Simulation summary

When the interface of AlAs with GaAs is measured, the valence band offset is 0.4 eV (GaAs's edge is the higher, GaAs-AlAs sequence; reverse sequence differs). When the interface of GaAs with AlAs is measured, the conduction band offset is 0.29 eV (AlAs's edge is the higher, 300 K). When an AlAs/GaAs heterostructure (substrate: In<sub>0.4375</sub>Al<sub>0.5625</sub>As(110)) is calculated with HSE06 with spin–orbit coupling, the conduction band discontinuity ΔE<sub>c</sub> (positive if higher in the second layer) is -0.666 eV, the valence band discontinuity ΔE<sub>v</sub> (positive if higher in the first layer) is -0.550 eV, the computed energy gap of the first layer is 1.84 eV and the computed energy gap of the second layer is 0.624 eV. When a film of Ge(100) on WSe<sub>2</sub>(0001) is calculated with r2SCAN+rVV10 with HSE06 band edges, the valence band discontinuity ΔE<sub>v</sub> (positive if higher in the film) is 0.823 eV and the conduction band discontinuity ΔE<sub>c</sub> (positive if higher in the film) is 0.0787 eV. We ran r2SCAN+rVV10 with HSE06 band edges on WTeS on MoSeTe (remark: this method failed a lab check: barrier for holes) and found that its valence band discontinuity ΔE<sub>v</sub> (positive if higher in the bottom layer) is 0.951 eV. When Ni(001)/Sc<sub>2</sub>Si<sub>2</sub>O<sub>7</sub>(111) is calculated with r2SCAN+rVV10 with HSE06 band edges, the electron Schottky barrier is 2.47 eV. We ran r2SCAN+rVV10 with HSE06 band edges on a film of BaSb<sub>2</sub>O<sub>6</sub>(11-20) on BaSnO<sub>3</sub>(100) and found that its valence band discontinuity ΔE<sub>v</sub> (positive if higher in the film) is -0.802 eV and its conduction band discontinuity ΔE<sub>c</sub> (positive if higher in the film) is 1.48 eV. We ran r2SCAN+rVV10 on V<sub>2</sub>AlC(0001) deposited on ScPd<sub>3</sub>(111) and found that its ideal work of separation (W<sub>sep</sub>) is 4.77 J/m^2, its shortest nearest-neighbor distance across the interface is 2.67 Å and its contact potential difference is 0.509 eV. As measured, Ni on Al2O3 (amorphous) has a Schottky barrier for electrons of 2.9 eV (film, ALD oxide, Ni/Al2O3/Ni diodes, Fowler-Nordheim tunnelling). We ran r2SCAN+rVV10 with HSE06 band edges on the Ni(111)/rhombohedral Al<sub>2</sub>O<sub>3</sub>(0001) interface (remark: this method failed a lab check: a barrier's change between two metals on one substrate) and found that its electron Schottky barrier is 5.42 eV and its hole Schottky barrier is 2.77 eV. When the Pd<sub>2</sub>Ge(10-10)/GaAs(110) interface is calculated with r2SCAN+rVV10 with HSE06 band edges (remark: this method failed a lab check: a barrier's change between two metals on one substrate), the electron Schottky barrier is 0.830 eV and the hole Schottky barrier is 0.476 eV. When a GaSb<sub>0.5</sub>As<sub>0.5</sub>/AlSb<sub>0.4375</sub>As<sub>0.5625</sub> heterostructure (substrate: InP(001)) is calculated with HSE06 with spin–orbit coupling, the conduction band discontinuity ΔE<sub>c</sub> (positive if higher in the second layer) is 0.313 eV, the valence band discontinuity ΔE<sub>v</sub> (positive if higher in the first layer) is 0.498 eV, the computed energy gap of the first layer is 0.741 eV and the computed energy gap of the second layer is 1.55 eV. When Pnma BaCeO3(101) on Fd-3m Si(100) is calculated with r2SCAN+rVV10 with HSE06 band edges, the valence band discontinuity ΔE<sub>v</sub> (positive if higher in the film) is -2.18 eV and the conduction band discontinuity ΔE<sub>c</sub> (positive if higher in the film) is 0.603 eV. When PtSTe/W<sub>0.25</sub>Mo<sub>0.75</sub>S<sub>2</sub> bilayer is calculated with r2SCAN+rVV10, the interfacial binding energy (E<sub>b</sub>) is 16.2 meV Å⁻², the interface spacing is 3.64 Å and the dipole-induced potential step at the interface is -0.128 eV. When Al(111) deposited on Ba<sub>3</sub>As<sub>2</sub>O<sub>8</sub>(0001), coincidence cell 2 is calculated with r2SCAN+rVV10, the shortest nearest-neighbor distance across the interface is 1.82 Å and the interfacial dipole shift is 1.84 eV. We ran r2SCAN with HSE06 band edges on the interface between Tm and GaSb(001) (remark: this method failed a lab check: a barrier's change between two contacts on one III–V crystal; this method failed a lab check: a barrier's change between two nitrides or other such compounds on Si or Ge; 4f levels left out) and found that its electron Schottky barrier is -0.0700 eV and its hole Schottky barrier is 0.607 eV. When the 1L-GaTe/1T-TaSe<sub>2</sub> interface is calculated with r2SCAN+rVV10, the unrelaxed separation energy per unit area is 0.248 J/m^2, the interfacial separation d<sub>int</sub> is 3.58 Å, the contact work function is 4.83 eV and the vacuum level shift on adding the 2D layer is -0.138 eV. When P63mc BeO(10-10) on I-42d CdSiAs2(110) is calculated with r2SCAN+rVV10, the ideal work of separation (W<sub>sep</sub>) is 0.707 J/m^2, the shortest nearest-neighbor distance across the interface is 1.81 Å and the interfacial dipole shift is -0.841 eV. We ran r2SCAN+rVV10 with HSE06 band edges on a film of AgCl(100) on GaAs(100), coincidence cell 2 and found that its valence band discontinuity ΔE<sub>v</sub> (positive if higher in the film) is -2.09 eV and its conduction band discontinuity ΔE<sub>c</sub> (positive if higher in the film) is -1.04 eV. We ran HSE06 with spin–orbit coupling on an In<sub>0.125</sub>Al<sub>0.375</sub>Ga<sub>0.5</sub>As/In<sub>0.875</sub>Al<sub>0.125</sub>As<sub>0.8125</sub>P<sub>0.1875</sub> heterostructure (substrate: InP(001)) and found that its conduction band discontinuity ΔE<sub>c</sub> (positive if higher in the second layer) is -0.443 eV, its valence band discontinuity ΔE<sub>v</sub> (positive if higher in the first layer) is -0.00145 eV, its computed energy gap of the first layer is 1.22 eV and its computed energy gap of the second layer is 0.778 eV.